r2SCAN+SOC run on Hf5TaC4N2 (P-3m1, No. 164), neutral vacancy on the Hf sublattice (site 3 of 3), 36-atom cell, from the pure elements (remark: doubtful: it includes the strain energy of another functional's geometry) finished: E_f = 4.97 eV
AM05 run on MgHgZn4S6 (P3m1, No. 156), neutral vacancy on the Zn sublattice (site 3 of 4), 36-atom cell, from the pure elements (remark: doubtful: it includes the strain energy of another functional's geometry) finished: E_f = 3.99 eV
DFT-PBEsol run on Ta3As (P1, No. 1), neutral As self-interstitial, 32-atom cell, As-rich finished: E_f = 3.49 eV
DFT-r2SCAN run on Nb2Pd9Zn (P4/mmm, No. 123), neutral antisite Zn on the Nb sublattice, 24-atom cell, from the pure elements finished: E_f = 0.12 eV
DFT-r2SCAN run on ScCu4In3O8 (P2/m), neutral In vacancy (site 2 of 3), 32-atom cell, from the pure elements finished: E_f = 6.44 eV
DFT-r2SCAN run on Hg4SSeTe2 (I-42m), neutral Te vacancy, 32-atom cell, from the pure elements finished: E_f = 2.47 eV
DFT-r2SCAN run on TiIrP (Pnma), neutral P-on-Ti antisite, 24-atom cell, from the pure elements finished: E_f = 3.96 eV
GAM run on Zr5Si3N (P-31m), neutral N vacancy, 54-atom cell, from the pure elements (remark: doubtful: it includes the strain energy of another functional's geometry) finished: E_f = 1.49 eV